First-principles data

When a GeO₄Ti(010) slab (space group Cmmm) (13.0 Å thin film) is calculated with PBE, the electron affinity is 6.4 eV.
When a nanosheet of GaInSe₂ (space group P3m1) (4 ML) is calculated with PBE+D3(BJ) (remark: doubtful), the electron affinity is 5.0 eV.
When a nanosheet of MgNSe₃ is calculated with PBEsol, the electron affinity is 5.4 eV.
When the (100) surface of InGa2As3 (space group I-4m2) (10.4 Å film) is calculated with RPBE, the electron affinity is 3.8 eV.